DFT results

the gas-phase dissociative ionization e⁻ + acnac → CH3NCCHC(O)CH3 + CH3⁺ + 2 e⁻ (parent molecule: the neutral radical of the 4-methylamino-3-penten-2-onato ligand) was studied in CCSD(T)//ωB97X-D3(BJ) (remark: not checked against measurements), where its thermochemical threshold energy at 0 K equals 11.40 eV.
the gas-phase dissociative ionization e⁻ + P(vinyl)3 → P(vinyl)2⁺ + C2H3 + 2 e⁻ was studied in CCSD(T)//ωB97X-D3(BJ) (remark: not checked against measurements), where its thermochemical threshold energy at 0 K equals 10.64 eV.
Within PBE0-D3(BJ)//ωB97X-D3(BJ), the gas-phase dissociative electron attachment e⁻ + ZnH(OEt) → ZnH + OEt⁻ (remark: not checked against measurements) is found to have a thermochemical threshold energy at 0 K of 2.01 eV.
the gas-phase dissociative ionization e⁻ + CF3CO → CF2CO + F⁺ + 2 e⁻ (parent molecule: trifluoroacetyl radical) was studied in PBE0-D3(BJ)//ωB97X-D3(BJ) (remark: not checked against measurements), where its thermochemical threshold energy at 0 K equals 21.22 eV.
the gas-phase dissociative ionization e⁻ + SiH2BrI → SiHBrI⁺ + H + 2 e⁻ was studied in CCSD(T)//ωB97X-D3(BJ) (remark: not checked against measurements), where its thermochemical threshold energy at 0 K equals 11.22 eV.
the gas-phase dissociative electron attachment e⁻ + CH2FCH=CH2 → C2H3⁻ + CH2F (parent molecule: 3-fluoropropene) was studied in B2GP-PLYP-D3(BJ)//ωB97X-D3(BJ) (remark: not checked against measurements), where its thermochemical threshold energy at 0 K equals 3.66 eV.
the gas-phase dissociative ionization e⁻ + BaMe → Ba⁺ + CH3 + 2 e⁻ was studied in PBE0-D3(BJ)//ωB97X-D3(BJ) (remark: not checked against measurements), where its thermochemical threshold energy at 0 K equals 7.05 eV.
the gas-phase ion-pair formation e⁻ + TaMeCl3 → TaMeCl2⁺ + Cl⁻ + e⁻ was studied in ωB97M-V//ωB97X-D3(BJ) (remark: not checked against measurements), where its thermochemical threshold energy at 0 K equals 8.21 eV.